{"formula": "the aqueous conversion of [Pb(H3SiO4)(H2O)3]⁺ (distorted seesaw, singlet, ligand bound by 1 O, protonated at O ×3) to [Pb(H3SiO4)(H2O)2]⁺ (trigonal pyramidal, singlet, ligand bound by 1 O, protonated at O ×3)", "case": "balanced by liquid water; ligand, in any protonation state: silicate", "xc": "LC-ωPBE-D3(BJ)/SMD//B3LYP-D4 with no outer waters", "remark": "not checked against measurements", "ΔG° at 25 °C [kJ mol⁻¹]": -6.1}
{"formula": "aqueous conversion of [Sn(C2H8NO)(OH)(H2O)3]²⁺ (roughly square pyramidal, singlet, ligand bound by 1 alcohol OH, protonated at amine N and coordinated alcohol O) to [Sn(C2H8NO)(OH)(H2O)2]²⁺ (seesaw, singlet, ligand bound by 1 alcohol OH, protonated at amine N and coordinated alcohol O)", "case": "balanced by liquid water; ligand, in any protonation state: ethanolamine", "xc": "r²SCAN-D4/SMD//B3LYP-D4 with no outer waters", "remark": "not checked against measurements", "ΔG° at 25 °C [kJ mol⁻¹]": 3.0}
{"formula": "aqueous conversion of [Zr(C2H2O3)(OH)2(H2O)3] (distorted pentagonal bipyramidal, singlet, ligand bound by 1 alcohol O and 1 carboxyl O) to [Zr(C2H3O3)(OH)3(H2O)] (octahedral, singlet, ligand bound by 1 alcohol OH and 1 carboxyl O, protonated at coordinated alcohol O)", "case": "balanced by liquid water; ligand, in any protonation state: glycolate", "xc": "LC-ωPBE-D3(BJ)/SMD//B3LYP-D4 with no outer waters", "remark": "not checked against measurements", "ΔG° at 25 °C [kJ mol⁻¹]": -17.5}
{"formula": "the aqueous conversion of [Cu(N2H4)(H2O)5]²⁺ (octahedral, doublet, ligand bound by 1 amine N) to [Cu(N2H4)(H2O)4]²⁺ (square pyramidal, doublet, ligand bound by 1 amine N)", "case": "balanced by liquid water; ligand, in any protonation state: hydrazine", "xc": "ωB97M-V/SMD//B3LYP-D4 with no outer waters", "remark": "not checked against measurements", "ΔG° at 25 °C [kJ mol⁻¹]": 3.4}
{"formula": "aqueous conversion of [Zn(NO3)(OH)(H2O)3] (distorted octahedral, singlet, ligand bound by 2 O) to [Zn(NO3)(OH)(H2O)2] (tetrahedral, singlet, ligand bound by 1 O)", "case": "balanced by liquid water; ligand, in any protonation state: nitrate", "xc": "PBE0-D3(BJ)/SMD//B3LYP-D4 with no outer waters", "remark": "not checked against measurements", "ΔG° at 25 °C [kJ mol⁻¹]": -10.5}
{"formula": "the aqueous conversion of [Ti(C3H4O3)(OH)2(H2O)2] (distorted octahedral, singlet, ligand bound by 1 alcohol O and 1 carboxyl O) to [Ti(C3H4O3)(OH)2(H2O)] (trigonal bipyramidal, singlet, ligand bound by 1 alcohol O and 1 carboxyl O)", "case": "balanced by liquid water; ligand, in any protonation state: L-lactate", "xc": "r²SCAN-D4/SMD//B3LYP-D4 with no outer waters", "remark": "not checked against measurements", "ΔG° at 25 °C [kJ mol⁻¹]": 8.6}
{"formula": "the aqueous conversion of [CoCl(OH)(H2O)3] (trigonal bipyramidal, quartet) to [CoCl(OH)(H2O)2] (tetrahedral, quartet)", "case": "balanced by liquid water", "xc": "PBE0-D3(BJ)/SMD//B3LYP-D4 with no outer waters", "remark": "not checked against measurements", "ΔG° at 25 °C [kJ mol⁻¹]": -6.2}
{"formula": "aqueous conversion of [Ce(C2H4NO2)(H2O)7]²⁺ (tricapped trigonal prismatic, doublet, ligand bound by 2 carboxyl O) to [Ce(C2H4NO2)(H2O)6]²⁺ (dodecahedral, doublet, ligand bound by 1 amine N and 1 carboxyl O)", "case": "balanced by liquid water; ligand, in any protonation state: glycinate", "xc": "ωB97M-V/SMD//B3LYP-D4 with no outer waters", "remark": "not checked against measurements", "ΔG° at 25 °C [kJ mol⁻¹]": -2.8}